[r2SCAN] IrCu [No. 221]: volume per atom = 12.9 Å³/atom
[HSE06] LuS₂ [No. 12]: calculated min. direct gap = 3.177 eV, VRH shear modulus G = 36.67 GPa, E_VRH = 95.18 GPa, Poisson's ratio (Voigt–Reuss–Hill average) = 0.298, isotropic aggregate VP = 4.579 km s⁻¹, isotropic aggregate VS = 2.457 km s⁻¹
[PBEsol] LiScTiCoCu2Al3 [Pm]: softest optical mode frequency at q = 0 (negative if unstable) = 115.2 cm⁻¹
[SevenNet-l3i5 (machine-learned potential)] TiVO₄ [No. 119]: single-crystal elastic constant C11 = 155.0 GPa, single-crystal elastic constant C12 = 235.1 GPa, single-crystal elastic constant C13 = 113.2 GPa, single-crystal elastic constant C33 = 161.5 GPa, single-crystal elastic constant C44 = 36.27 GPa
[MS-PBEl] MgRh4Al3 [Cmmm], +1.5% biaxial strain in the (001) plane, other dimensions held: electronic DOS in a window of about ±0.2 eV centered on the Fermi energy = 0.179 states/eV per atom
[rSCAN] NbRu₂Al [No. 123], under biaxial strain of -1.5% in the (100) plane: electronic DOS in a window of about ±0.2 eV centered on the Fermi energy = 0.302 states/eV per atom, average Fermi velocity = 4.398 10⁵ m/s
[rVV10] CH₃Cl [No. 36]: volume per atom = 11.3 Å³/atom
[TASK] ordered In₀.₂₅Al₀.₇₅As [No. 69]: electronic DOS in a window of about ±0.4 eV centered on the Fermi energy = 0.319 states/eV per atom